When the initial uptake of (2,4-dimethylpentadienyl)(ethylcyclopentadienyl)ruthenium after the inhibitor 3-hexyne (100 Pa; a layer with a one-molecule gap in each cell wherever it stays) on uncovered Ru(0001) compared with a SiOCH surrogate, methylated amorphous SiO2 carrying 2.8 Si-bound CH3 and 1.4 OH per nm² (precursor pressure of 10 Pa) is calculated with transition-state theory on optB88-vdW//r2SCAN+rVV10 (no better than guessing on published processes) (remark: r2SCAN+rVV10 missed its lab check on sticking probabilities; first steps on ideal surfaces, not a film's selectivity; one patch of a glass that a learned potential made; the limits are for a further step that takes 1 s or no time; the slab may have a lower form; this approach missed its lab check on selectivity; uptake on Ru(0001) is rough; uptake on SiOCH may be too low), the lower limit of log10 of the uptake-rate ratio Ru(0001)/SiOCH at 150 °C is -5.6 and the upper end of the range of log10(rate on Ru(0001) / rate on SiOCH) for uptake at 150 °C is -4.1.